Computed values

[r2SCAN+rVV10] RbAtCl4 (space group I4/mcm): electron mass (in the ab plane) = 1.6 m_e, electron mass (along c) = 1.1 m_e
[DFT-r2SCAN] lanthanum tungsten oxide La2WO6 (space group P2_1/c): electron mass (along b) = 1.8 m_e, electron mass (at 6° from the normal to the bc plane) = 2.3 m_e, electron mass (at 6° from c) = 3.7 m_e
[r2SCAN+rVV10] C14H13AgN2O10 (space group P-1): electron mass (along b) = 2.8 m_e
[r2SCAN+rVV10] alpha-tetraphosphorus pentasulfide: electron mass (at 6° from the normal to the ab plane) = 1.0 m_e, electron mass (along b) = 1.0 m_e, electron mass (at 6° from a) = 1.9 m_e